Simulation summary

Calculations on a Zn atom (bonded to 4 O; to 5 O without the defect; 2.41 Å from the defect) at an O vacancy (charge 0; the missing O was bonded to 2 In and 2 Zn; nearest metals In at 1.6 Å, In at 1.9 Å, Zn at 2.4 Å, Zn at 3.1 Å and Ga at 3.6 Å) in low-density a-InGaZnO4 model with ρ = 5.53 g·cm⁻³ with r²SCAN (remark: such values missed their lab check; a learned potential made the glass) yield a zinc-67 quadrupolar coupling C_Q of -16.5 MHz and a ηQ of 0.23. Calculations on an F atom (bonded to Si of the surface) of reacted XeF2 (split into FHOXe (with OH from the slab, with no bond to the surface) and F (on Si)) on (101) surface of α-cristobalite SiO2 with a single-silanol density of 4.9 nm⁻² (surface coverage 0.61 nm⁻²) with r2SCAN+rVV10 (remark: other products may be lower) yield an adsorbate–substrate bond distance d(F–Si) of 1.58 angstrom and a vertical distance above the highest heavy atom of the adsorbate-free surface of -0.3 angstrom.